r2SCAN predicts that the Fe-Co compound FeCo5 [No. 164] has a site moments (Fe) of 2.97 μB.
r2SCAN+U gives yttrium copper oxide (YCu3O4) [No. 223] a site moments (Cu) of 0.43 μB and a site moments (O) of 0.20 μB.
r2SCAN+U predicts that rubidium thallium plutonium fluoride (RbTl2PuF6) [No. 14] has a site moments (Pu) of 4.38 μB.
r2SCAN+U predicts that nickel scandium neptunium oxide (NiSc2NpO8) [No. 12] has a site moments (Ni) of 1.03 μB.
r2SCAN+U predicts that Rb2KNpF6 [P21/c] has a site moments (Np) of 3.44 μB.
r2SCAN+U predicts that strontium neptunium zirconium oxide (SrNpZrO6) [No. 163] has a site moments (Np) of 1.05 μB and a site moments (O) of -0.05 μB.
r2SCAN+rVV10 gives Rb2ZnU3S8 [R3m] a site moments (U) of 1.89 μB.
r2SCAN predicts that the La-Y-Ni compound LaY2Ni [No. 63] has a site moments (La) of 0.09 μB, a site moments (Y) of 0.11 μB and a site moments (Ni) of 0.04 μB.
r2SCAN predicts that molybdenum iron nickel nitride (Mo3FeNiN) [No. 198] has a site moments (Mo) of -0.05 μB, a site moments (Fe) of 2.89 μB and a site moments (Ni) of 0.26 μB.
r2SCAN+U predicts that BaFeSe2O8 [No. 2] has a site moments (Fe) of 3.51 μB.
r2SCAN gives TaV2Ru [F-43m] a site moments (Ru) of 0.21 μB.
r2SCAN predicts that Rb2CoRh2S4 [Fmmm] has a site moments (Co) of 1.33 μB, a site moments (Rh) of 0.58 μB and a site moments (S) of 0.07 μB.
r2SCAN+rVV10 predicts that SrPuBr6 [R-3] has a site moments (Pu) of 4.03 μB and a site moments (Br) of -0.04 μB.
r2SCAN+U gives NiRhAsO6 [P-31c] a site moments (Ni) of 1.69 μB, a site moments (Rh) of -0.70 μB and a site moments (O) of -0.14 μB.
r2SCAN gives the Co-Pt-Al compound CoPt9Al2 [No. 123] a site moments (Co) of 2.39 μB.
r2SCAN gives Li4Y3MnSe8 [R-3m] a site moments (Mn) of 4.12 μB.
r2SCAN+U gives yttrium silver copper fluoride (YAg2CuF8) [No. 2] a site moments (Ag) of -0.32 μB and a site moments (Cu) of 0.77 μB.
r2SCAN+U gives Cs2Ni3RhF12 [R-3m] a site moments (Ni) of 1.63 μB and a site moments (Rh) of -0.24 μB.
r2SCAN+U+rVV10 predicts that cesium yttrium chromium chloride (CsYCrCl6) [No. 5] has a site moments (Cr) of 3.45 μB.
r2SCAN predicts that silver cobalt chromium sulfide (Ag2CoCr2S6) [No. 12] has a site moments (Co) of 0.05 μB and a site moments (Cr) of 2.50 μB.
r2SCAN+U predicts that potassium sodium vanadium fluoride (K2NaV3F12) [No. 148] has a site moments (V) of 1.51 μB.
r2SCAN predicts that GdB3F12 [No. 176] has a site moments (Gd) of 6.89 μB.
r2SCAN+U predicts that copper nickel vanadium oxide (CuNiV4O12) [No. 5] has a site moments (Cu) of 0.74 μB and a site moments (Ni) of 1.68 μB.
r2SCAN predicts that lithium yttrium plutonium fluoride (Li2YPuF8) [No. 82] has a site moments (Pu) of 4.45 μB.
r2SCAN+rVV10 gives strontium plutonium chloride (SrPuCl6) [No. 148] a site moments (Pu) of 3.86 μB.
r2SCAN+rVV10 predicts that K3NaU2Te6 [C2/m] has a site moments (U) of 2.24 μB.
r2SCAN predicts that vanadium manganese ruthenium silicide (VMnRu4Si2) [No. 166] has a site moments (V) of -0.09 μB and a site moments (Mn) of 3.56 μB.
r2SCAN+U gives barium ytterbium uranium oxide (Ba2YbUO6) [No. 2] a site moments (Yb) of 0.94 μB and a site moments (U) of -0.89 μB.
r2SCAN gives zirconium cobalt boride (Zr3Co5B2) [No. 127] a site moments (B) of -0.04 μB.
r2SCAN predicts that barium ruthenium osmium oxide (Ba3Ru2OsO9) [No. 166] has a site moments (Ru) of 0.58 μB and a site moments (Os) of -0.92 μB.
r2SCAN predicts that the Ca-La-Ni-Pt compound Ca2LaNi3Pt6 [No. 166] has a site moments (La) of -0.04 μB and a site moments (Pt) of 0.09 μB.
r2SCAN gives the Ti-Ni-Pd compound Ti4Ni2Pd3 [No. 12] a site moments (Ni) of 0.06 μB.